- Na₂SrAl₂SiO₁₂P₂ (space group I4₁/acd, tetragonal): HSE calculated least direct gap 6.99 eV
- Ca₇Sr₂N₆ (space group Cm, monoclinic): HSE calculated least direct gap 2.30 eV
- RaB₂O₄ (space group R3̄c, rhombohedral): HSE calculated least direct gap 5.87 eV
- Al₇As₅S₃ (space group Pmc2₁, orthorhombic): HSE calculated least direct gap 3.01 eV, calculated band gap with spin-orbit coupling 2.77 eV
- WTl₂O₆ (space group P321, trigonal): HSE calculated least direct gap 2.51 eV, density 9.65 g/cm³, energy above competing phases 43 meV/atom
- PmCuO2 (space group R-3m): HSE (remark: 4f levels left out) calculated least direct gap 3.86 eV, calculated band gap with spin-orbit coupling 3.71 eV
- GeSi₇ (space group R3̄m, rhombohedral): HSE calculated least direct gap 1.08 eV, calculated band gap with spin-orbit coupling 1.05 eV
- BiYAsCl₃ (space group P3̄, trigonal): HSE calculated least direct gap 1.82 eV, calculated band gap with spin-orbit coupling 1.15 eV